{"formula": "SO2 adsorbate on a hydroxylated TiO2(001) anatase surface with a terminal OH coverage of 4.7 per nm²", "case": "intact molecule, surface coverage 0.78 nm^-2", "xc": "r²SCAN+rVV10", "remark": "not checked against measurements; the real surface's reconstruction is left out", "adsorbate binding energy Eb (more negative = stronger binding) [eV]": -0.53}
{"formula": "ZrCl4(ads) on bare α-phase Al2O3(0001)", "case": "intact molecule, surface coverage 0.73 nm^-2", "xc": "ωB97M-V//r²SCAN+rVV10", "remark": "not checked against measurements", "adsorbate binding energy Eb (more negative = stronger binding) [eV]": -4.51}
{"formula": "SiF4 adsorbed at the bare (-111) face of monoclinic ZrO2", "case": "intact molecule, surface coverage 0.75 nm^-2", "xc": "ωB97M-V//r²SCAN+rVV10", "remark": "not checked against measurements; at best metastable, as a reacted form is lower in r2SCAN+rVV10", "adsorbate binding energy Eb (more negative = stronger binding) [eV]": -2.09}
{"formula": "hydrogen adatom on a clean iridium (111) surface", "case": "coverage of 0.98 × 10¹⁴ cm⁻²", "xc": "RPA@PBEsol//r²SCAN+rVV10", "adsorbate binding energy Eb (more negative = stronger binding) [eV]": -2.67}
{"formula": "C2H6 on amorphous HfO2 with 6.7 OH/nm²", "case": "intact molecule, surface coverage 0.84 nm^-2", "xc": "r²SCAN+rVV10", "remark": "not checked against measurements; one small patch, and a learned potential made the glass", "adsorbate binding energy Eb (more negative = stronger binding) [eV]": -0.46}
{"formula": "RhCp(CO)2 adsorbed on Rh(111) precovered with 1.3 (Cp) per nm²", "case": "surface cell area 1.57 nm²", "xc": "rev-vdW-DF2", "remark": "this method missed its lab check on clean surfaces; it may split as it lands", "adsorption energy ΔE_ads (exothermic negative) [eV]": -3.24}
{"formula": "Ga(NMe2)3 adsorbed on hydroxylated wurtzite ZnO(10-10), with 3.0 terminal OH, 3.0 bridging OH and 3.0 H2O per nm²", "case": "intact molecule, surface coverage 0.75 nm^-2", "xc": "rev-vdW-DF2//r²SCAN+rVV10", "remark": "not checked against measurements; counts from the monomer, though the vapour can be largely dimers; at best metastable, as a reacted form is lower in r2SCAN+rVV10; a bond of the surface opens", "adsorbate binding energy Eb (more negative = stronger binding) [eV]": -1.40}
{"formula": "Si(OEt)4 adsorbed on Si(100)-(2×1), with one F on each dimer atom", "case": "intact molecule, surface coverage 0.85 nm^-2", "xc": "RPBE-D3//r²SCAN+rVV10", "remark": "not checked against measurements; at best metastable, as a reacted form is lower in r2SCAN+rVV10", "adsorbate binding energy Eb (more negative = stronger binding) [eV]": -0.32}
{"formula": "Mo(C6H6)2 over Mo(110) half covered by a (2×1) O adlayer in threefold hollows", "case": "intact molecule, surface coverage 0.89 nm^-2", "xc": "vdW-DF2", "remark": "not checked against measurements; at best metastable, as a reacted form is lower in r2SCAN+rVV10", "adsorbate binding energy Eb (more negative = stronger binding) [eV]": -1.14}
{"formula": "SiMe3(NMe2) adsorbed on bare monoclinic WO3(001)", "case": "intact molecule, surface coverage 0.92 nm^-2", "xc": "RPBE-D3//r²SCAN+rVV10", "remark": "not checked against measurements", "adsorbate binding energy Eb (more negative = stronger binding) [eV]": -0.94}
{"formula": "Al(CH3)2Br adsorbed on the Al-terminated Al3Ti(110) surface", "xc": "optB88-vdW//rev-vdW-DF2", "remark": "the same calculation in rev-vdW-DF2 missed its lab check; an adsorbate has partly split; some starts fell apart, so it may be short-lived", "adsorption energy ΔE_ads (exothermic negative) [eV]": -1.15, "formation energy referenced to solid Al and gas-phase HBr, CH4 and H2 [eV]": -1.21}
{"formula": "I2 adsorbed on Ni/Si-terminated NiSi(111)", "xc": "optB88-vdW//rev-vdW-DF2", "remark": "the same calculation in rev-vdW-DF2 missed its lab check; some starts fell apart, so it may be short-lived", "adsorption energy ΔE_ads (exothermic negative) [eV]": -1.01, "ΔE_form (ref. HI(g) and H2(g)) [eV]": -1.05}
{"formula": "acetone adsorbed on α-cristobalite SiO2(101) with 4.9 single silanols per nm²", "case": "intact molecule, surface coverage 0.61 nm^-2", "xc": "RPBE-D3//r²SCAN+rVV10", "remark": "the same calculation in r2SCAN+rVV10 missed its lab check", "adsorbate binding energy Eb (more negative = stronger binding) [eV]": -0.69}
{"formula": "Cu(hfac)(vtms) adsorbed on Al-terminated θ-CuAl2(001) precovered with 15.9 Al per nm²", "case": "1.83 nm² cell, hfac: hexafluoroacetylacetonate, vtms: vinyltrimethylsilane, SiC5H12", "xc": "RPBE//rev-vdW-DF2", "remark": "the same calculation in rev-vdW-DF2 missed its lab check on clean surfaces; the surface itself rearranges; a bond is so stretched that an adsorbate may be little more than its pieces; an adsorbed state may be short-lived; it may split as it lands", "adsorption energy ΔE_ads (exothermic negative) [eV]": -0.52, "ΔE_ads relative to the clean surface (positive = weaker adsorption) [eV]": 0.72}
{"formula": "SiCl4 on fluorinated bixbyite In2O3(111) (3.4 bridging F/nm²)", "case": "intact molecule, surface coverage 0.56 nm^-2", "xc": "HSE06-D3//r²SCAN+rVV10", "remark": "not checked against measurements; at best metastable, as a reacted form is lower in r2SCAN+rVV10; a bond of the surface opens", "adsorbate binding energy Eb (more negative = stronger binding) [eV]": -1.17}
{"formula": "AlH3(N(CH3)3) adsorbed on Al/Ni-terminated NiAl(110) precovered with 3.7 (Cp) per nm²", "case": "surface cell area 1.64 nm²", "xc": "optB88-vdW//rev-vdW-DF2", "remark": "the same calculation in rev-vdW-DF2 missed its lab check on clean surfaces", "adsorption energy ΔE_ads (exothermic negative) [eV]": -0.99}